Formula	Space group	Case	Theory	Result
carbon dioxide (CO2)	#136	temperature: 300, bands: hse06, carriers: electrons, doping: 19	AMSET (r²SCAN's bands fitted to HSE06's, with spin-orbit coupling)	S (AMSET, n_e = 10¹⁹ cm⁻³, T = 300 K) -265 uV/K; (S²σ)_max along the best-performing axis (n-type, T = 300 K, AMSET) 2.8 μW/(cm K²); n-type power factor anisotropy at 300 K (AMSET, best-axis peak over worst-axis value at the same doping) 1.2
Co3Sn3Ge3IrTe6	R-3	temperature: 300, bands: hse06, carriers: electrons, doping: 19	AMSET without the carriers' screening of phonons (r²SCAN's bands fitted to HSE06's, with spin-orbit coupling)	S (AMSET, n_e = 10¹⁹ cm⁻³, T = 300 K) -370 uV/K; AMSET power factor at 300 K and optimal electron doping 31.0 μW/(cm K²); (S²σ)_max along the best-performing axis (n-type, T = 300 K, AMSET) 34.6 μW/(cm K²); n-type power factor anisotropy at 300 K (AMSET, best-axis peak over worst-axis value at the same doping) 1.2; maximum figure of merit zT under electron doping at 300 K using an assumed lattice thermal conductivity 0.56
CuCdAuSiTe4	#82	temperature: 300, bands: hse06, carriers: electrons, doping: 19	AMSET without the carriers' screening of phonons (r²SCAN's bands fitted to HSE06's, with spin-orbit coupling)	S (AMSET, n_e = 10¹⁹ cm⁻³, T = 300 K) -144 uV/K; AMSET power factor at 300 K and optimal electron doping 13.2 μW/(cm K²); (S²σ)_max along the best-performing axis (n-type, T = 300 K, AMSET) 14.6 μW/(cm K²); n-type power factor anisotropy at 300 K (AMSET, best-axis peak over worst-axis value at the same doping) 1.4; maximum figure of merit zT under electron doping at 300 K using an assumed lattice thermal conductivity 0.26
Ag2ZnGeTe4	#82	temperature: 300, bands: hse06, carriers: electrons, doping: 19	AMSET without the carriers' screening of phonons (r²SCAN's bands fitted to HSE06's, with spin-orbit coupling)	S (AMSET, n_e = 10¹⁹ cm⁻³, T = 300 K) -218 uV/K
TlSe-type thallium indium sulfide	#140	temperature: 300, bands: hse06, carriers: electrons, doping: 19	AMSET without the carriers' screening of phonons (r²SCAN's bands fitted to HSE06's, with spin-orbit coupling)	S (AMSET, n_e = 10¹⁹ cm⁻³, T = 300 K) -198 uV/K; AMSET power factor at 300 K and optimal electron doping 1.8 μW/(cm K²); (S²σ)_max along the best-performing axis (n-type, T = 300 K, AMSET) 3.5 μW/(cm K²); n-type power factor anisotropy at 300 K (AMSET, best-axis peak over worst-axis value at the same doping) 3.6; maximum figure of merit zT under electron doping at 300 K using an assumed lattice thermal conductivity 0.05
TlAlO3	#194	temperature: 300, bands: hse06, carriers: electrons, doping: 19	AMSET (r²SCAN's bands fitted to HSE06's, with spin-orbit coupling)	S (AMSET, n_e = 10¹⁹ cm⁻³, T = 300 K) -119 uV/K; AMSET power factor at 300 K and optimal electron doping 4.1 μW/(cm K²); (S²σ)_max along the best-performing axis (n-type, T = 300 K, AMSET) 4.2 μW/(cm K²); n-type power factor anisotropy at 300 K (AMSET, best-axis peak over worst-axis value at the same doping) 1.1; maximum figure of merit zT under electron doping at 300 K using an assumed lattice thermal conductivity 0.11
GaPON2	#4	temperature: 300, bands: hse06, carriers: electrons, doping: 19	AMSET (r²SCAN's bands fitted to HSE06's, with spin-orbit coupling)	S (AMSET, n_e = 10¹⁹ cm⁻³, T = 300 K) -178 uV/K; AMSET power factor at 300 K and optimal electron doping 3.7 μW/(cm K²); (S²σ)_max along the best-performing axis (n-type, T = 300 K, AMSET) 4.0 μW/(cm K²); n-type power factor anisotropy at 300 K (AMSET, best-axis peak over worst-axis value at the same doping) 1.2; maximum figure of merit zT under electron doping at 300 K using an assumed lattice thermal conductivity 0.10
boric oxide (B2O3)	#61	temperature: 300, bands: hse06, carriers: electrons, doping: 19	AMSET (r²SCAN's bands fitted to HSE06's, with spin-orbit coupling)	S (AMSET, n_e = 10¹⁹ cm⁻³, T = 300 K) -282 uV/K; AMSET power factor at 300 K and optimal electron doping 8.8 μW/(cm K²); (S²σ)_max along the best-performing axis (n-type, T = 300 K, AMSET) 11.5 μW/(cm K²); n-type power factor anisotropy at 300 K (AMSET, best-axis peak over worst-axis value at the same doping) 2.0; maximum figure of merit zT under electron doping at 300 K using an assumed lattice thermal conductivity 0.22
Y3Au3Sb4	#220	temperature: 300, bands: hse06, carriers: electrons, doping: 19	AMSET without the carriers' screening of phonons (r²SCAN's bands fitted to HSE06's, with spin-orbit coupling)	S (AMSET, n_e = 10¹⁹ cm⁻³, T = 300 K) -220 uV/K; AMSET power factor at 300 K and optimal electron doping 32.8 μW/(cm K²); (S²σ)_max along the best-performing axis (n-type, T = 300 K, AMSET) 32.8 μW/(cm K²); n-type power factor anisotropy at 300 K (AMSET, best-axis peak over worst-axis value at the same doping) 1.0; maximum figure of merit zT under electron doping at 300 K using an assumed lattice thermal conductivity 0.46
Li3Zr3TiNi4In3Pb	R3m	temperature: 300, bands: hse06, carriers: electrons, doping: 19	AMSET without the carriers' screening of phonons (r²SCAN's bands fitted to HSE06's, with spin-orbit coupling)	S (AMSET, n_e = 10¹⁹ cm⁻³, T = 300 K) -291 uV/K; AMSET power factor at 300 K and optimal electron doping 47.0 μW/(cm K²); (S²σ)_max along the best-performing axis (n-type, T = 300 K, AMSET) 49.3 μW/(cm K²); n-type power factor anisotropy at 300 K (AMSET, best-axis peak over worst-axis value at the same doping) 1.1; maximum figure of merit zT under electron doping at 300 K using an assumed lattice thermal conductivity 0.47
Ba2ZnTeO6	#225	temperature: 300, bands: hse06, carriers: electrons, doping: 19	AMSET (r²SCAN's bands fitted to HSE06's, with spin-orbit coupling)	S (AMSET, n_e = 10¹⁹ cm⁻³, T = 300 K) -113 uV/K; AMSET power factor at 300 K and optimal electron doping 3.1 μW/(cm K²); (S²σ)_max along the best-performing axis (n-type, T = 300 K, AMSET) 3.1 μW/(cm K²); n-type power factor anisotropy at 300 K (AMSET, best-axis peak over worst-axis value at the same doping) 1.0; maximum figure of merit zT under electron doping at 300 K using an assumed lattice thermal conductivity 0.08
NaSiB3	#62	temperature: 300, bands: hse06, carriers: electrons, doping: 19	AMSET (r²SCAN's bands fitted to HSE06's, without spin-orbit coupling)	S (AMSET, n_e = 10¹⁹ cm⁻³, T = 300 K) -357 uV/K; AMSET power factor at 300 K and optimal electron doping 45.3 μW/(cm K²); (S²σ)_max along the best-performing axis (n-type, T = 300 K, AMSET) 68.5 μW/(cm K²); n-type power factor anisotropy at 300 K (AMSET, best-axis peak over worst-axis value at the same doping) 3.5; maximum figure of merit zT under electron doping at 300 K using an assumed lattice thermal conductivity 0.86
Ba2SiSb4	#122	temperature: 300, bands: hse06, carriers: electrons, doping: 19	AMSET without the carriers' screening of phonons (r²SCAN's bands fitted to HSE06's, with spin-orbit coupling)	S (AMSET, n_e = 10¹⁹ cm⁻³, T = 300 K) -319 uV/K; AMSET power factor at 300 K and optimal electron doping 11.8 μW/(cm K²); (S²σ)_max along the best-performing axis (n-type, T = 300 K, AMSET) 13.1 μW/(cm K²); n-type power factor anisotropy at 300 K (AMSET, best-axis peak over worst-axis value at the same doping) 1.5; maximum figure of merit zT under electron doping at 300 K using an assumed lattice thermal conductivity 0.25
NaInSb3As	#62	temperature: 300, bands: hse06, carriers: electrons, doping: 19	AMSET without the carriers' screening of phonons (r²SCAN's bands fitted to HSE06's, with spin-orbit coupling)	S (AMSET, n_e = 10¹⁹ cm⁻³, T = 300 K) -256 uV/K; AMSET power factor at 300 K and optimal electron doping 8.9 μW/(cm K²); (S²σ)_max along the best-performing axis (n-type, T = 300 K, AMSET) 15.3 μW/(cm K²); n-type power factor anisotropy at 300 K (AMSET, best-axis peak over worst-axis value at the same doping) 6.8; maximum figure of merit zT under electron doping at 300 K using an assumed lattice thermal conductivity 0.20
Zn2InSbO6	#146	temperature: 300, bands: hse06, carriers: electrons, doping: 19	AMSET (r²SCAN's bands fitted to HSE06's, with spin-orbit coupling)	S (AMSET, n_e = 10¹⁹ cm⁻³, T = 300 K) -110 uV/K; AMSET power factor at 300 K and optimal electron doping 3.3 μW/(cm K²); (S²σ)_max along the best-performing axis (n-type, T = 300 K, AMSET) 3.3 μW/(cm K²); n-type power factor anisotropy at 300 K (AMSET, best-axis peak over worst-axis value at the same doping) 1.0; maximum figure of merit zT under electron doping at 300 K using an assumed lattice thermal conductivity 0.09
GeSbTe	P3m1	temperature: 300, bands: hse06, carriers: electrons, doping: 19	AMSET without the carriers' screening of phonons (r²SCAN's bands fitted to HSE06's, with spin-orbit coupling)	S (AMSET, n_e = 10¹⁹ cm⁻³, T = 300 K) -201 uV/K; (S²σ)_max along the best-performing axis (n-type, T = 300 K, AMSET) 77.9 μW/(cm K²); n-type power factor anisotropy at 300 K (AMSET, best-axis peak over worst-axis value at the same doping) 1.3
SnAs2	Pbam	temperature: 300, bands: hse06, carriers: electrons, doping: 19	AMSET without the carriers' screening of phonons (r²SCAN's bands fitted to HSE06's, with spin-orbit coupling)	S (AMSET, n_e = 10¹⁹ cm⁻³, T = 300 K) -164 uV/K
thallium bismuth ditelluride (TlBiTe2)	#160	temperature: 300, bands: hse06, carriers: electrons, doping: 19	AMSET without the carriers' screening of phonons (r²SCAN's bands fitted to HSE06's, with spin-orbit coupling)	S (AMSET, n_e = 10¹⁹ cm⁻³, T = 300 K) -224 uV/K; AMSET power factor at 300 K and optimal electron doping 21.9 μW/(cm K²); (S²σ)_max along the best-performing axis (n-type, T = 300 K, AMSET) 28.7 μW/(cm K²); n-type power factor anisotropy at 300 K (AMSET, best-axis peak over worst-axis value at the same doping) 1.5; maximum figure of merit zT under electron doping at 300 K using an assumed lattice thermal conductivity 0.37
RbCu2TaTe4	Pma2	temperature: 300, bands: hse06, carriers: electrons, doping: 19	AMSET without the carriers' screening of phonons (r²SCAN's bands fitted to HSE06's, with spin-orbit coupling)	S (AMSET, n_e = 10¹⁹ cm⁻³, T = 300 K) -301 uV/K; AMSET power factor at 300 K and optimal electron doping 2.4 μW/(cm K²); (S²σ)_max along the best-performing axis (n-type, T = 300 K, AMSET) 2.9 μW/(cm K²); n-type power factor anisotropy at 300 K (AMSET, best-axis peak over worst-axis value at the same doping) 2.0; maximum figure of merit zT under electron doping at 300 K using an assumed lattice thermal conductivity 0.06
InGaTe3Se2	#8	temperature: 300, bands: hse06, carriers: electrons, doping: 19	AMSET without the carriers' screening of phonons (r²SCAN's bands fitted to HSE06's, with spin-orbit coupling)	S (AMSET, n_e = 10¹⁹ cm⁻³, T = 300 K) -233 uV/K
La3Cu3Sb4	I-43d	temperature: 300, bands: hse06, carriers: electrons, doping: 19	AMSET without the carriers' screening of phonons (r²SCAN's bands fitted to HSE06's, with spin-orbit coupling)	S (AMSET, n_e = 10¹⁹ cm⁻³, T = 300 K) -193 uV/K; AMSET power factor at 300 K and optimal electron doping 26.4 μW/(cm K²); (S²σ)_max along the best-performing axis (n-type, T = 300 K, AMSET) 26.4 μW/(cm K²); n-type power factor anisotropy at 300 K (AMSET, best-axis peak over worst-axis value at the same doping) 1.0; maximum figure of merit zT under electron doping at 300 K using an assumed lattice thermal conductivity 0.52
osmium diantimonide (OsSb2)	#58	temperature: 300, bands: hse06, carriers: electrons, doping: 19	AMSET without the carriers' screening of phonons (r²SCAN's bands fitted to HSE06's, with spin-orbit coupling)	S (AMSET, n_e = 10¹⁹ cm⁻³, T = 300 K) -292 uV/K; AMSET power factor at 300 K and optimal electron doping 16.0 μW/(cm K²); (S²σ)_max along the best-performing axis (n-type, T = 300 K, AMSET) 21.2 μW/(cm K²); n-type power factor anisotropy at 300 K (AMSET, best-axis peak over worst-axis value at the same doping) 2.5; maximum figure of merit zT under electron doping at 300 K using an assumed lattice thermal conductivity 0.34
Mg3ZnSb4	#4	temperature: 300, bands: hse06, carriers: electrons, doping: 19	AMSET without the carriers' screening of phonons (r²SCAN's bands fitted to HSE06's, with spin-orbit coupling)	S (AMSET, n_e = 10¹⁹ cm⁻³, T = 300 K) -270 uV/K; AMSET power factor at 300 K and optimal electron doping 36.2 μW/(cm K²); (S²σ)_max along the best-performing axis (n-type, T = 300 K, AMSET) 46.0 μW/(cm K²); n-type power factor anisotropy at 300 K (AMSET, best-axis peak over worst-axis value at the same doping) 2.3; maximum figure of merit zT under electron doping at 300 K using an assumed lattice thermal conductivity 0.62
Cu3ScSe3	#148	temperature: 300, bands: hse06, carriers: electrons, doping: 19	AMSET without the carriers' screening of phonons (r²SCAN's bands fitted to HSE06's, with spin-orbit coupling)	S (AMSET, n_e = 10¹⁹ cm⁻³, T = 300 K) -391 uV/K; AMSET power factor at 300 K and optimal electron doping 13.2 μW/(cm K²); (S²σ)_max along the best-performing axis (n-type, T = 300 K, AMSET) 13.5 μW/(cm K²); n-type power factor anisotropy at 300 K (AMSET, best-axis peak over worst-axis value at the same doping) 1.0; maximum figure of merit zT under electron doping at 300 K using an assumed lattice thermal conductivity 0.33